Computed values

Formula & Symmetry & Functional & Result & experimental value \\
\hline
CuPN2 & R-3m & HSE & theoretical minimum direct band gap 2.03 eV & - \\
PbCl2 & P4/nmm & HSE06+D3 & theoretical minimum direct band gap 4.56 eV; density 6.06 g/cm³; decomposition energy ΔEd (compound minus competing phases) 68 meV atom⁻¹ & PbCl2 (Pnma): density 5.899 g/cm³ (273 K); PbCl2 (orthorhombic, Pnma): band gap 4.88 eV (298 K) \\
Ba3P2 (tribarium diphosphide) & Pnma & HSE & theoretical minimum direct band gap 1.12 eV & - \\
AlHO & I4/mmm & HSE & theoretical minimum direct band gap 5.97 eV & - \\
K2MgTe2 & Ibam & HSE & theoretical minimum direct band gap 3.41 eV & - \\
CeTh2O6 & P-3m1 & HSE & theoretical minimum direct band gap 3.61 eV & - \\
Cu5Ga3S7 & Cm & r²SCAN & theoretical minimum direct band gap 0.30 eV & - \\
YBi2O4Br & P4/mmm & HSE & theoretical minimum direct band gap 2.85 eV & - \\